Calculated properties

HISS predicts that the vacancy-tin pair (Va_O–Sn_Ga) in InGaZnO₄ (P2/m) (cation-ordered model, O sublattice site surrounded by 2 Ga + 2 Zn at 1.99 Å on average, spin moment 0 μB at charge +3 and 1 μB at charge +2, higher-energy local minimum at charge +3) (remark: one charge is never the lowest (negative U); the pair isn't bound at some charges; such barriers missed their lab check, and real ones can be far lower) has a Marcus electron-capture barrier, q = +3 of 0.13 eV, a classical hole-capture energy barrier from the crossing of the configuration-coordinate curves, initial charge +2 of 0.00 eV and a Marcus barrier for valence-band hole capture by the +2 charge state of 0.00 eV.
HSE gives tungsten substituting for hafnium (W_Hf) in monoclinic HfO₂ (μ_tot(q = -2) = 2 μB, μ_tot(q = -3) = 1 μB, q = -3 in a metastable atomic configuration) (remark: one charge is never the lowest (negative U); the same atoms are lower as another defect; one charge would lose its carrier to a band; from an extrapolated curve; such barriers missed their lab check, and real ones can be far lower) a Marcus electron-capture barrier, q = -2 of 0.25 eV.
HISS predicts that nickel substituting for silicon (Ni_Si) in 4H-SiC (at a hexagonal (h) Si lattice site, total spin moment 3 μB in the -1 charge state and 2 μB in the -2 charge state) (remark: such barriers missed their lab check, and real ones can be far lower) has a Marcus electron-capture barrier, q = -1 of 0.71 eV.
DD-r2SCAN gives a vacancy of O next to interstitial H in beta-Ga2O3 (C2/m) (on the O site with 3 Ga neighbours at a mean 1.91 Å, net spin 1 μB at charge +2 and 0 μB at charge +1, in a metastable form at charge +2) (remark: one charge is never the lowest (negative U); the pair isn't bound at some charges; from an extrapolated curve; such barriers missed their lab check, and real ones can be far lower) a Marcus electron-capture barrier, q = +2 of 2.30 eV.
HISS predicts that the vacancy-gallium pair (Va_Si–Ga_Si) in zinc-blende Si₀.₅Ge₀.₅ (ordered alloy, total magnetic moment 1 μB for q = 0 and 0 μB for q = -1) (remark: the same atoms are lower as another defect; the spin is unsure; may be a broken-symmetry spin state; other motions may carry the capture; one vibration describes it poorly; such barriers missed their lab check, and real ones can be far lower) has a Marcus barrier for valence-band hole capture by the -1 charge state of 0.06 eV.
DD-r2SCAN predicts that substitutional beryllium (Be_Si) in diamond cubic Si (Fd3̄m) (total magnetization (μB): 0 for q = 0, 1 for q = -1) (remark: the spin is unsure; other motions may carry the capture; depends on the cell's size; such barriers missed their lab check, and real ones can be far lower) has a Marcus barrier for valence-band hole capture by the -1 charge state of 0.20 eV.
HSE predicts that S on O's site in bixbyite In2O3 (Ia-3) (net spin 0 μB at charge +4 and 1 μB at charge +3, in a metastable form at charge +4) (remark: the same atoms are lower as another defect; one charge is never the lowest (negative U); one vibration describes it poorly; the host also self-traps holes; from an extrapolated curve; such barriers missed their lab check, and real ones can be far lower) has a Marcus barrier for valence-band hole capture by the +3 charge state of 0.36 eV.
HSE gives the vacancy-scandium pair (Va_Ga–Sc_Ga) in wurtzite GaN (P6₃mc) (total magnetization (μB): 3 for q = 0, 2 for q = -1) (remark: the spin is unsure; other motions may carry the capture; the carrier moves to other atoms on the way, and a lower barrier may exist; such barriers missed their lab check, and real ones can be far lower) a Marcus electron-capture barrier, q = 0 of 0.88 eV.